thermal ALD of ZrSi2 on Si-terminated ZrSi2(021) (axes c < a < b) from Zr(CH3O)(MeCp)2(CH3), then SiH4, then H2, doses: 10 Pa for 2 s then 100 Pa for 10 s then 100 Pa for 10 s, with 5 s purges by a mean-field microkinetic model on RPBE//rev-vdW-DF2 (worse than guessing on published processes) (remark: this model missed its lab check; the model has no sink for the precursor's carbon, so any that stays limits growth; saturation is unsure, as dense layers rebuild the surface; no growth of ZrSi2; that may be false, as this functional puts deposition too far uphill) => net areal density of Si atoms added per cycle at 100 °C 0.00 atoms/nm², net areal density of Zr atoms added per cycle at 100 °C 0.00 atoms/nm², net areal density of Si atoms added per cycle at 200 °C 0.00 atoms/nm², net areal density of Zr atoms added per cycle at 200 °C 0.00 atoms/nm²